According to r2SCAN+rVV10, a free-standing (111) film of 5 cation layers cut from polar orthorhombic (Pca21) HfO2 (polar axis c, with 4 × (O replaced by 2 F) on each face per 45 Å² cell) (remark: the same calculation in HSE06 missed its lab check; the k-mesh can miss a band edge) has an ionisation energy (from the bulk band edge, polarization's positive face) of 8.61 eV and an ionisation energy (from the bulk band edge, polarization's negative face) of 10.00 eV.
At the r2SCAN+rVV10 level, a free-standing (111) slab of polar orthorhombic (Pca21) Hf0.5Zr0.5O2 with 5 cation layers (polar axis [001], Hf planes alternating with Zr planes, adsorbed F⁻ (positive face) and F on O sites (negative face), each at a coverage of 1 per 45 Å²) (remark: the same calculation in HSE06 missed its lab check; the k-mesh can miss a band edge) shows an ionisation energy (from the bulk band edge, polarization's positive face) of 7.68 eV and an ionisation energy (from the bulk band edge, polarization's negative face) of 7.18 eV.
At the one-shot HSE06 on r2SCAN+rVV10 orbitals and geometries level, a vacuum-separated ZrO2 (010) slab containing 6 cation layers and constructed from the monoclinic structure (space group P21/c) (1 O adsorbed as peroxide per 27 Å² cell on each surface) (remark: not checked against measurements; the k-mesh can miss a band edge) shows an ionisation energy (mean of both faces) of 8.81 eV, an electron affinity (mean of both faces) of 3.66 eV and a theoretical band gap (counting any surface states) of 5.2 eV.